* ordered Sn0.75Ge0.25(110) surface (space group Pmma, #51): r²SCAN specific surface energy 0.73 J m⁻²
* HfTa2C2 (space group R-3m), (0001) surface: r²SCAN specific surface energy 3.12 J m⁻²
* pyrochlore bismuth iridate(100) surface: r²SCAN specific surface energy 1.31 J m⁻²
* tetragonal lutetium pyrogermanate(001) surface: r²SCAN (remark: may be polar) specific surface energy 1.58 J m⁻²
* arsenic triselenide(100) surface (space group C2/m, #12): r2SCAN+D4 specific surface energy 0.17 J m⁻²
* MnFe (space group Pmmn), (021) surface: r²SCAN specific surface energy 2.23 J m⁻²
* NaK2CsGe2Si2(001) surface (space group Pnma, #62): r²SCAN specific surface energy 0.23 J m⁻²
* FeBi2O5(011) surface (space group P1, #1): r²SCAN (remark: perhaps lowered by a distortion) specific surface energy 0.54 J m⁻²
* C7HN(010) surface (space group Pnma, #62): r²SCAN specific surface energy 0.05 J m⁻²
* CoSrSi(001) surface (space group P4/nmm, #129), non-spin-polarized: GGA-PBEsol specific surface energy 0.35 J m⁻²
* CsScO2 (space group I-42d), (301) surface: r2SCAN+rVV10 specific surface energy 1.10 J m⁻²
* Ni9Ge(001) surface (space group P4/mmm, #123): r²SCAN specific surface energy 2.08 J m⁻²